compound; symmetry; functional; result
AgPd9Hf2; P4/mmm, #123; DFT-r2SCAN; "shear modulus 66.8 GPa; Young's modulus 178 GPa; Poisson ratio 0.33; density 12.5 g/cm³; hydrostatic bulk modulus 175 GPa; universal anisotropy index 0.88"
CoMnCaP2; I-4m2, #119; DFT-r2SCAN; "field gradient Vzz (P) -1.76 ×10²¹ V/m²; field gradient's asymmetry (P) 0.31"